Simulation summary

r2SCAN predicts that interstitial Ga in θ-Al2O3 [C2/m] (in the lowest form on its migration path) (remark: a rival form or path lies close; not checked against measurements) has a relaxation volume in charge state +3 with the Fermi level at the valence band maximum of 15.0 Å^3 and a relaxation volume at charge +3, Fermi level at the bottom of the conduction band of 36.5 Å^3.
PBEsol predicts that the band of the O-H stretch of weakly hydrogen-bonded OH bonded to Si (2 modes per cell) at the reacting site after the step O-SiMe3* + ZrCl4 → O-ZrCl3* + SiMe3Cl (earlier: SiMe3(NMe2) binds at O-H and loses NMe2 as HNMe2) on hydroxylated (101) face of α-cristobalite SiO2 with 4.9 OH nm⁻² present as single silanols (1.6 nm² cell) (remark: not checked against measurements; the product may have lower forms; rough, from few k-points) has an infrared band strength per cell, summed over the two in-plane axes of 660 km/mol.
rev-vdW-DF2 gives the band of the Ge-Cl stretch of Cl bonded to Ge (one mode per cell) at the reacting site after the step SiHCl3(g) → SiHCl2* + Cl* (at two bonded surface atoms (bare Ge and bare Ge)) on otherwise H-covered Si(110) (1.3 nm² cell) (remark: the product may have lower forms) a bond length averaged over the stretching bonds of 2.222 Å.
PBEsol gives the band of the O-H stretch of OH bonded to Hf (one mode per cell) at the reacting site before the step O-H* + Si2Cl6 → O-Si(SiCl3)Cl2* + HCl (SiCl3 = trichlorosilyl) on (-111) facet of monoclinic HfO2 hydroxylated to 2.3 terminal and 2.3 bridging OH sites per nm² (1.3 nm² cell) (remark: such values missed their lab check in r2SCAN+rVV10) a harmonic wavenumber of 3704 cm-1.
r²SCAN with HSE06 band edges predicts that a cobalt-on-indium substitution (Co_In) in ordered In0.5Al0.5P [P-4m2] (with the pure elements as reservoirs) (remark: not checked against measurements) has a formation energy (EF = Eg/2) of 1.13 eV and a favored charge state for the Fermi level at the gap center of -1 e.
r²SCAN ΔSCF on r²SCAN+rVV10 geometries gives a surface Zn atom (bonded to 4 O; 2.5 Å below the adsorbate-free surface's top heavy atom) beside the adsorbed product of the step O-AlEt2* + H2O → O-AlEt(OH)* + C2H6 (earlier: AlEt3 monomer binds at O-H and loses Et as C2H6) on a-InGaZnO4 with OH coverage of 6.9 nm⁻² (coverage 0.86 per nm²) (remark: its lab check passed, but had no case like this; one small patch, and a learned potential made the glass; the surface is metastable, as it has a lower form; the product may have lower forms) a Zn 2p3/2 BE shift from the substrate signal of 0.13 eV, an initial-state component of the Zn 2p3/2 binding energy shift with respect to the substrate line of -0.08 eV and a Zn 2p3/2 XPS shift due to final-state effects, measured from the substrate's own peak of 0.21 eV.
HSE06 predicts that a vacancy–silicon defect pair (V_O–Si_Hf) in hafnium(IV) silicate (HfSiO4) [I41/amd] (charge -1, spin 1/2, about C1 symmetry, nucleus: O with 2 Si at 1.65 to 1.75 Å and 1 Hf at 2.35 Å, 1.75 Å from the atom with the most spin) has a ¹⁷O isotropic hyperfine coupling constant of -76.5 MHz, an anisotropic part b of the ¹⁷O hyperfine interaction (A∥ = a_iso + 2b) of -7.92 MHz, a ¹⁷O quadrupole coupling constant of -5.04 MHz, an EFG asymmetry (Vxx − Vyy)/Vzz of 0.67, a net unpaired spin inside the atomic Voronoi polyhedron of 0.051 electrons and an integrated s spin density inside the atomic PAW sphere of 0.008 electrons.
LAK on r²SCAN geometries predicts that an In atom (neighbours O at 2.03, 2.24, 2.28, 2.33 and 2.33 Å; H at 1.86 Å; nearest metal Ga at 3.15 Å; 1.86 Å from the defect) at interstitial H (charge -1; as H on metal; nearest metals In at 1.9 Å, In at 1.9 Å, Ga at 3.2 Å, Ga at 3.3 Å and Ga at 3.3 Å) in a-In–Ga–Zn–O with cation ratio In:Ga:Zn = 3:1:1 (remark: such values missed their lab check, which had only other elements; a learned potential made the glass; usually not the lowest form at this charge) has a ¹¹⁵In quadrupole coupling C_Q (eQV_zz/h) of -241 MHz and an electric-field-gradient (EFG) asymmetry η of 0.81.